When Nb2MoReSe8 in P3m1 (-2% biaxial strain in the (0001) plane) is calculated with GFN1-xTB (tight binding) (remark: doubtful: it relaxed to a cell whose proportions differ from the given one's by over 8%), the DOS within ~0.4 eV of EF is 0.757 states/eV per atom, the elastic strain energy is 5.187 meV/atom and the mean biaxial stress (tension positive) is -2.293 GPa.

We ran PBEsol on Nb3VO8 in Pmmm, No. 47 (under uniaxial strain of -2.4% in the [100] direction) and found that its DOS within ~0.4 eV of EF is 0.466 states/eV per atom, its spin polarization around the Fermi energy is 38.65 % and its maximum local spin moment is 1.526 μ_B.

When Rb3NiO2 in P42/mnm, No. 136 (ferromagnetic order) is calculated with LDA, the DOS within ~0.4 eV of EF is 0.481 states/eV per atom, the spin polarization around the Fermi energy is -95.98 % and the maximum local spin moment is 0.739 μ_B.

We ran rVV10 on Ta4ZrTe10 in R3m, No. 160 and found that its DOS within ~0.4 eV of EF is 0.727 states/eV per atom.